Simulation summary

At the LDA level, a (110) superlattice of rutile TiO2 and HfO2 (1 and 1 cation planes in turn, stress-free, space group Pm, the ideal rutile cell's axes a ≤ b, single domain at 0 K and fixed strain) (remark: the same calculation in r2SCAN+rVV10 missed its lab check; the cell is polar, so this may be a frozen ferroelectric's response; undoped rutile TiO2 comes out much too soft) shows a smallest eigenvalue of the static dielectric tensor of 28.0, a middle eigenvalue of ε_static of 44.8 and a maximum static dielectric eigenvalue ε_max of 119. According to r²SCAN+rVV10, Mo(NMe2)4 adsorbed on W(110), with half a layer of O in threefold hollows (2×1) (coverage 0.88 per nm², intact) (remark: not checked against measurements) has an electronic adsorption energy ΔE_ads, exothermic negative of -2.50 eV.